{"formula": "bare bixbyite Y2O3(111)", "case": "surface O atom (bonded to H and 3 Y; 0.2 Å above the adsorbate-free surface's top heavy atom) beside reacted MeOH (split into CH3O (on Y) and H (on O)), coverage 0.52 per nm²", "xc": "r2SCAN+rVV10", "remark": "other products may be lower", "O–H bond length [Å]": 0.96, "length of the shortest oxygen–yttrium bond [Å]": 2.40, "longest O–Y bond [Å]": 2.45}
{"formula": "Ni_1 on Re(0001)", "xc": "RPBE", "remark": "the same calculation in r2SCAN+rVV10 missed its lab check on barriers", "minimum activation energy for surface diffusion by hopping [eV]": 0.391}
{"formula": "the gas-phase abstraction SiH2Cl2 + Br → SiHCl2 + HBr", "xc": "ωB97M-V//ωB97X-D3(BJ)", "molar reaction enthalpy Δ_rH at T = 298 K [kJ mol⁻¹]": 27.7, "ΔG of reaction at 100 °C and 1 bar [kJ mol⁻¹]": 15.3, "ΔG of reaction at 200 °C and 1 bar [kJ mol⁻¹]": 11.9, "ΔG of reaction at 300 °C and 1 bar [kJ mol⁻¹]": 8.5, "ΔG of reaction at 400 °C and 1 bar [kJ mol⁻¹]": 5.2}
{"formula": "aqueous Si–Si hydrolysis of the silicon model cluster SiH2(SiH3)–SiH3", "case": "+2 explicit H2O, pure H2O, direct, no adduct", "xc": "PBE0-D3(BJ)/SMD//B3LYP-D4", "remark": "this method missed its lab check; the change with temperature is unreliable", "common logarithm of the transition-state theory (TST) rate per bond per second in pure water at 80 °C": -10.1, "common logarithm of the transition-state theory (TST) rate per bond per second in pure water at 160 °C": -7.3}
{"formula": "a-InGaZnO (In:Ga:Zn = 1:4:1)", "case": "O atom (bonded to 1 In and 2 Ga at 1.86 to 2.19 Å), defect-free quenched configuration #7", "xc": "HSE06 on r2SCAN geometries", "remark": "such values missed their lab check; a learned potential made the glass", "C_Q (e²qQ/h) of ¹⁷O [MHz]": -2.68}
{"formula": "antipolar orthorhombic (Pbca) HfO2 with Sc on 9.38% of the cation sites and V on 9.38% of the cation sites", "case": "stress-free, one quasi-random Hf26Sc3V3O64 cell", "xc": "HSE06 on r2SCAN+rVV10 geometries", "remark": "not checked against measurements", "relative energy (polar Pca2_1 phase = 0) [meV per formula unit]": 29.1}
{"formula": "Ni2Al3", "sg": "P-3m1", "case": "Pd migration by the vacancy mechanism, on Ni's site, paired with a vacancy of Ni", "xc": "RPBE on r2SCAN geometries", "remark": "not checked against measurements; the whole cell distorts, so it may depend on the cell's size; activation energies built on it missed their lab check", "migration barrier within the (001) plane [eV]": 2.29, "upper bound on the migration barrier for three-dimensional diffusion [eV]": 2.40, "peak energy of the highest impurity–vacancy exchange step, measured from the most strongly bound impurity–vacancy pair [eV]": 2.28}
{"formula": "layered hexagonal phase of AlN containing gallium at 8.33% and lanthanum at 8.33% of the cation sites, constrained to stay flat", "case": "cell and ions relaxed to zero stress, single Al40Ga4La4N48 SQS cell", "xc": "r2SCAN+rVV10", "remark": "the same calculation in HSE06 missed its lab check", "computed E_g (counting any defect levels) [eV]": 2.74}
{"formula": "amorphous In-Zn oxide (In:Zn = 1:2)", "case": "O atom (bonded to 2 In and 2 Zn; 3.17 Å from the defect) at an O vacancy with one H 2.6 Å away (charge -1; as H on metal; the missing O was bonded to 2 In and 1 Zn; the metals nearest to the vacant site are Zn at 1.7 Å, In at 1.7 Å, In at 1.9 Å, In at 3.2 Å and Zn at 3.7 Å)", "xc": "LAK on r2SCAN geometries", "remark": "such values missed their lab check; a learned potential made the glass; metals trap two of the electrons, and in HSE06 such forms are almost never as stable as charge +1; the sign means little, as η is near 1", "C_Q (e²qQ/h) of ¹⁷O [MHz]": 0.99}
{"formula": "C replacing Ga near the interface of SiO2 on the polar GaN surfaces", "case": "SiO2/GaN interface 1, gallium-polar (0001) orientation of the GaN, 3.7 Å into the GaN", "xc": "HSE06", "remark": "one site in one model; this method missed its lab check", "Fermi level position above the GaN VBM where the stable charge state changes between +2 and +1 [eV]": 0.36, "Fermi level position above the GaN VBM where the stable charge state changes between +1 and 0 [eV]": 2.71, "Fermi level position above the GaN VBM where the stable charge state changes between 0 and -1 [eV]": 3.14}
{"formula": "first transition state in the aqueous cleavage of the Si-C bond of SiF3-CH=CH2 (a cluster model of a low-k film, as made or after a plasma) by water", "case": "3 further explicit waters, in pure water, associative path; at this point: Si-O forms", "xc": "B3LYP-D4/C-PCM", "r(Si–C_leaving) [Å]": 1.836, "absolute value of the imaginary frequency [1/cm]": 108, "forming Si–O bond distance [Å]": 2.300, "entering group–reaction centre–leaving group angle [degrees]": 83}
{"formula": "scission of the Si-N bond of Si(NH2)(OH)2-NH2 (a Si3N4 model cluster) by H2F3⁻ in aqueous solution", "case": "3 additional explicit water molecules, 1 M etchant, associative mechanism", "xc": "PBE0-D3(BJ)/SMD//B3LYP-D4", "remark": "this method missed its lab check; ωB97M-V's Si-N barriers are far below those from measured etch rates", "Gibbs free energy of activation ΔG‡ at 25 °C for the greatest climb from the reactants or any previously reached minimum [kJ mol⁻¹]": 37.9, "per-bond log10 TST rate (rate in s⁻¹) for 1 M etchant at T = 25 °C": 6.2}
{"formula": "tetragonal SrTiO3(001) (TiO2 termination), clean at the outset, carrying 5.0 adsorbed HCl per nm²", "case": "1.21 nm^2 surface supercell", "xc": "r2SCAN+rVV10", "remark": "a rebuilt layer, which a real surface needn't reach", "vacuum potential energy step change from the unmodified surface, relative to the deep-slab potential [eV]": 1.29}
{"formula": "CHCHC* dissociation into C2H2* and C* on Rh(100)", "xc": "r2SCAN+rVV10//rev-vdW-DF2", "remark": "not checked against measurements", "reaction energy for separately adsorbed reactants and products [eV]": -1.29}
{"formula": "hafnon (hafnium(IV) silicate)", "case": "point defect Bi_Hf, charge -1, atom: O with 1 Si at 1.60 Å, 1 Hf at 2.15 Å and 1 Bi at 2.28 Å, 2.3 Å from the defect", "xc": "PBEsol ΔSCF on r2SCAN geometries", "remark": "such values missed their lab check", "O 1s BE shift vs. pristine crystal [eV]": -0.72}
{"formula": "tetragonal (P42/nmc) HfO2 with Be on 3.12% of the cation sites and compensating vacancies on 1.56% of the O sites", "case": "clamped to the polar phase's (111) plane at -2% biaxial strain, in its own lowest orientation, one quasi-random Hf31BeO63 cell", "xc": "r2SCAN+rVV10", "remark": "this method missed its lab check; the tetragonal cell is distorted, and is tetragonal only on average", "mean static dielectric constant at fixed strain": 27.4, "static ε^S_33 in the film frame, fourfold axis at ~55° to the film normal": 29.3, "smallest principal component of the clamped static dielectric tensor": 18.9, "intermediate principal value of the clamped static dielectric tensor": 31.5, "largest eigenvalue of the static dielectric tensor at fixed strain": 32.0}